Simulation summary

* As4BaNi2 (#70): r2SCAN meta-GGA ΔHf -0.6 eV atom⁻¹
* Ga2SSe2 (#44): r2SCAN+rVV10 ΔHf -0.7 eV atom⁻¹
* cubic antiperovskite FLi3Se: r2SCAN meta-GGA ΔHf -2.1 eV atom⁻¹
* Ba3Sr4O7 (Immm): HSE06 hybrid DFT ΔHf -2.6 eV atom⁻¹
* Al3GaMn (#166): r2SCAN meta-GGA ΔHf -0.1 eV atom⁻¹
* rock-salt rubidium fluoride (#225): r2SCAN meta-GGA ΔHf -2.9 eV atom⁻¹ [observed: formation enthalpy = -557.7 kJ/mol (298 K)]
* C2O6SrZn (#148): r2SCAN meta-GGA ΔHf -2.0 eV atom⁻¹
* Li6Pd2Si (#166): r2SCAN meta-GGA ΔHf -0.4 eV atom⁻¹